Simulation summary

Q: What does DD-RSH-CAM give for the point defect Ar_i in zinc blende cadmium sulfide (space group F-43m)?
A: The distance from the Ar atom to its nearest neighbour, Cd (charge 0) is 2.72 Å.